## wurtzite CdS [P63mc], Au substituting for Cd, 1 in 18
PET-OMat-S (machine-learned potential) results
substitution energy: 2.02 eV

## WSSe, neutral sulfur antisite on the selenium site in a sheet, 36-atom host supercell, chemical potentials taken from the elemental phases
MACE-MPA-0+D3(BJ) (machine-learned potential) results
ΔE<sub>f</sub>: -0.57 eV